DFT-PBE predicts that an atomically thin sheet of SnGePCl (under an in-plane biaxial strain of +2.25%) (remark: doubtful) has a directionally averaged hole effective mass (harmonic mean) of 0.395 m_0.